{"compound": "Ca3NTe", "space_group": "#166", "method": "DFT (r2SCAN)", "near-Fermi-level density of states (DOS, window half-width ≈ 0.4 eV) [states/eV per atom]": 0.361}
{"compound": "ikunolite (Bi4S3)", "system": "tellurium replacing sulfur (TeS) (6-fold site), 1 in every 12 substituted", "method": "DFT (r2SCAN)", "near-Fermi-level density of states (DOS, window half-width ≈ 0.4 eV) [states/eV per atom]": 0.179}
{"compound": "RuCoNi2Si8 (ruthenium cobalt nickel silicide)", "space_group": "#139", "system": "neutral nickel-on-silicon antisite defect (NiSi) (site 2 of 2), 24-site supercell", "method": "optB88-vdW", "near-Fermi-level density of states (DOS, window half-width ≈ 0.4 eV) [states/eV per atom]": 0.396}
{"compound": "intermetallic LiPd2", "space_group": "#227", "system": "neutral palladium-on-lithium antisite defect (PdLi), 24-site supercell", "method": "BEEF-vdW", "near-Fermi-level density of states (DOS, window half-width ≈ 0.4 eV) [states/eV per atom]": 0.668}